Calculated properties

[r²SCAN+rVV10] BaIn2Sb4 (Pnma): lowest energy change on exchanging the positions of two dissimilar atoms = 0.60 eV
[r2SCAN] Co4 Fe3 (I4/mmm, #139): lowest energy change on exchanging the positions of two dissimilar atoms = 0.43 eV
[r2SCAN] Ge2 Mg1 Tm2 (P4/mbm, #127): lowest energy change on exchanging the positions of two dissimilar atoms = 1.85 eV
[r2SCAN] Al3 C6 Sc4 (P63/mmc, #194): lowest energy change on exchanging the positions of two dissimilar atoms = 2.23 eV
[r2SCAN] Bi2 Ge1 Te4 (R-3m, #166), elements: metals: lowest energy change on exchanging the positions of two dissimilar atoms = 0.10 eV
[r2SCAN] Mo5 Nb2 Ti5 (C2/m, #12): lowest energy change on exchanging the positions of two dissimilar atoms = 0.10 eV
[r2SCAN] Ga1 Mg7 (P-6m2, #187): lowest energy change on exchanging the positions of two dissimilar atoms = -0.19 eV
[r2SCAN] alpha-AgGaO2: lowest energy change on exchanging the positions of two dissimilar atoms = 5.32 eV
[r2SCAN] Ge2 Mg1 Tb2 (P4/mbm, #127): lowest energy change on exchanging the positions of two dissimilar atoms = 2.12 eV
[r2SCAN] Cu1 Mg1 Zn1 (Imma, #74): lowest energy change on exchanging the positions of two dissimilar atoms = 0.06 eV
[r2SCAN] Co1 La6 Sn2 (Fm-3m, #225) (remark: another defect is cheaper): lowest energy change on exchanging the positions of two dissimilar atoms = 2.26 eV
[r2SCAN] Ac1 Si2 (I41/amd, #141): lowest energy change on exchanging the positions of two dissimilar atoms = 6.19 eV
[r2SCAN] ordered Ga0.5Al0.5N (P3m1, #156): lowest energy change on exchanging the positions of two dissimilar atoms = -0.06 eV
[r2SCAN] Cu3 Ta1 Te4 (P-43m, #215) (remark: another defect is cheaper): lowest energy change on exchanging the positions of two dissimilar atoms = 3.04 eV
[r2SCAN] LiInS2 (Pna21): lowest energy change on exchanging the positions of two dissimilar atoms = 1.22 eV
[r²SCAN+rVV10] CuAlTe2 (I-42d), elements: metals: lowest energy change on exchanging the positions of two dissimilar atoms = 0.98 eV
[HSE06] Cu2MgGeSe4 (Pmn21): lowest energy change on exchanging the positions of two dissimilar atoms = 0.24 eV
[r2SCAN] Y3MgN (Pm-3m): lowest energy change on exchanging the positions of two dissimilar atoms = 2.62 eV
[r2SCAN] Fe1 Ni1 P1 (P-62m, #189): lowest energy change on exchanging the positions of two dissimilar atoms = 0.18 eV
[r2SCAN] Fe3 Ir13 (Amm2, #38): lowest energy change on exchanging the positions of two dissimilar atoms = -0.22 eV
[r2SCAN] Fe3Co7 (C2/m): lowest energy change on exchanging the positions of two dissimilar atoms = -0.04 eV
[r²SCAN+rVV10] Ag1 As1 Cu2 Te4 (I-42m, #121): lowest energy change on exchanging the positions of two dissimilar atoms = 0.16 eV
[r²SCAN+rVV10] Er3 Te2 Tl1 (Immm, #71): lowest energy change on exchanging the positions of two dissimilar atoms = 0.57 eV
[r2SCAN] Sn1 Te1 Tm2 (I41/amd, #141): lowest energy change on exchanging the positions of two dissimilar atoms = 0.29 eV